formula & space group & case & theory & remark & result & experiment \\
\hline
In5AlAs6 & C2 & Ga substituting for Al, 1 in 4 & HSE & - & theoretical widest gap in the density of states around EF 0.720 eV; theoretical electronic gap between occupied and empty levels 0.720 eV & - \\
orthorhombic Al8Pt4MoTaTi2 & Fmm2, orthorhombic & - & HSE & doubtful: it includes the strain energy of another functional's geometry & E_f -0.53 eV atom⁻¹ & - \\
tetragonal AlPt2Hf2Sb & I-42d, tetragonal & - & N12 & - & average volume per atom 19.9 Å³ per atom & - \\
rhombohedral Zn3Cd2SSe4 & R3m, rhombohedral & neutral missing Zn atom (v_Zn) (site 1 of 3), cell size N_atoms = 30 & GGA-PBEsol & - & theoretical widest gap in the density of states around EF 0.834 eV; theoretical electronic gap between occupied and empty levels 0.000 eV & - \\
(11-20)-oriented rhombohedral Al2IrLa surface & R3m, rhombohedral & 10.9 Å slab & r²SCAN & - & work function 3.79 eV & - \\
(110)-oriented tetragonal Cr8W surface & I4/mmm, tetragonal & 12.1 Å slab & r²SCAN & - & work function 4.84 eV & - \\
Rb3TaS2Se2 & Fmm2 & - & r²SCAN & - & E_f -1.42 eV atom⁻¹ & - \\
(100)-oriented orthorhombic Pd4PtMg surface & Cmmm, orthorhombic & 3.9 Å slab & r²SCAN & - & theoretical energy gap 0.00 eV & - \\
α-NiMoO4 & C2/m & - & LDA+SOC & - & theoretical widest gap in the density of states around EF 0.679 eV; theoretical electronic gap between occupied and empty levels 0.679 eV & band gap = 2.2 eV \\
(100)-oriented orthorhombic NiYGe2 surface & Cmcm, orthorhombic & 10.1 Å slab & MACE-MPA-0 (machine-learned potential) & - & surface energy per unit area 1.19 J/m² & - \\
orthorhombic CuYBaSe3 & Cmcm, orthorhombic & P atom occupying a Se lattice site (P_Se) (4-fold site), site fraction 1/18 & HSE & - & theoretical widest gap in the density of states around EF 1.497 eV; theoretical electronic gap between occupied and empty levels 0.000 eV & - \\
hexagonal Ni2La2SbP & P-6m2, hexagonal & Pt atom occupying a Ni lattice site (Pt_Ni) (next to 3 Sb), site fraction 1/8 & HSE & doubtful: it includes the strain energy of another functional's geometry & energy of substitution -0.79 eV & - \\
Cu2Ag2TeO6 & - & thin film exposing the (010) face, around 9 Å in thickness, indices relative to the ordered structure's axes, outermost Cu exchanged for Co & BEEF-vdW & doubtful: the run may have ended in a false, metastable or unconverged electronic or spin state & magnetic moment 0.27 μB per atom & - \\
tetragonal Ti6CBi2 & I4/mmm, tetragonal & - & MACE-MPA-0 (machine-learned potential) & doubtful: it relaxed to a cell whose proportions differ from the given one's by over 8%; without LO-TO splitting & highest phonon wavenumber at q = 0 (without LO–TO splitting) 488 cm^-1 & - \\
(010)-oriented orthorhombic Zn3Hg2Se4Te surface & Imm2, orthorhombic & 6.3 Å slab & r²SCAN & - & average nearest-neighbor distance 2.513 Å; vertical distance between the film's topmost and bottommost nuclei 4.723 Å; shortest interatomic distance d_min 2.421 Å & - \\
Pd3ZnIn2 & P4/mmm & Cu substituting for Pd (next to 4 In, 6 Pd and 4 Zn), 1 in 12 & SOGGA & - & density of states within about 0.4 eV of the Fermi energy 0.363 states/eV per atom & - \\
triclinic Sn2Pb3MgTe6 & P-1, triclinic & neutral Sn on the Te site (Sn_Te) (next to 2 Mg, 3 Pb and 1 Sn), 36-atom simulation cell, with respect to the elemental phases & PET-OMat-S (machine-learned potential) & - & defect formation energy 1.85 eV & - \\
CdNaRbO2 & - & thin film exposing the (001) face, around 7 Å in thickness, indices relative to the ordered structure's axes, outermost Rb exchanged for Cs & GGA-PBEsol & - & ionisation energy 3.49 eV & - \\
(100)-oriented orthorhombic Bi2CdBa2 surface & Cmc21, orthorhombic & 5.0 Å slab & HSEsol & - & electron affinity (EA) 1.69 eV & - \\
rhombohedral Ni3Ti4 & R-3, rhombohedral & W atom occupying a Ti lattice site (W_Ti) (site 1 of 3), site fraction 1/16 & HSE & - & density of states within about 0.4 eV of the Fermi energy 0.733 states/eV per atom & - \\
monoclinic CoAgCs2I5Cl & Cm, monoclinic & - & GGA-PBEsol & doubtful & directionally averaged hole effective mass (harmonic mean) 1.923 m_0 & - \\
Pd5Sn7 & I4mm & As substituting for Sn (site 2 of 3), 1 in 21 & HSE & - & density of states within about 0.4 eV of the Fermi energy 0.316 states/eV per atom & - \\
Ba3LaO4 & P-1 & S substituting for O (next to 4 Ba and 2 La), 1 in 16 & HSE & - & density of states within about 0.4 eV of the Fermi energy 0.214 states/eV per atom & - \\
monoclinic SnHfS3Te & Cm, monoclinic & neutral missing Hf atom (v_Hf) (5-fold site), 24-atom simulation cell, with respect to the elemental phases & HSE06+D3(BJ) & doubtful: it includes the strain energy of another functional's geometry & defect formation energy 6.76 eV & - \\
orthorhombic SnTeS4 & Pmn21, orthorhombic & 2D slab, 1L nanosheet & HSE06+D3(BJ) & - & theoretical energy gap 1.42 eV & - \\
orthorhombic LaTaO4 (lanthanum tantalate) & Cmc21, orthorhombic & (110) facet, 7.6 Å slab & HSE & - & surface energy per unit area 0.94 J/m² & - \\
tetragonal In3Pt12Zr & P4/mmm, tetragonal & - & LDA & - & density of states within about 0.4 eV of the Fermi energy 0.590 states/eV per atom & - \\
(100)-oriented tetragonal SnY5Se4 surface & I4/m, tetragonal & 18.3 Å slab & GGA-PBEsol & - & work function 3.01 eV & - \\
trigonal ZnHg3Cd2S6 & P3m1, trigonal & As atom occupying a S lattice site (As_S) (site 5 of 6), site fraction 1/24 & HSE & - & theoretical electronic gap between occupied and empty levels 0.000 eV & - \\
tetragonal VNb4Ge3 & I4/mcm, tetragonal & - & PET-MAD-S 1.6 (machine-learned potential) & - & average volume per atom 16.0 Å³ per atom & - \\
In3SeF7 & - & Cl atom occupying a F lattice site (Cl_F) (site 1 of 3) in a sheet, site fraction 1/21 & HSE & doubtful & ionisation energy 8.34 eV & - \\
AlMn2O6 & - & thin film exposing the (10-10) face, around 8 Å in thickness, indices relative to the ordered structure's axes, outermost Mn exchanged for Cr & HSE & doubtful & theoretical energy gap 2.32 eV & - \\